DFT results

DFT (LDA) gives monoclinic Te$_4$As$_3$PS$_2$ (space group #8) an alloy formation enthalpy from the R$\bar{3}$m parent compounds Te$_2$As$_2$S and Te$_2$P$_2$S of 5.069 meV per atom.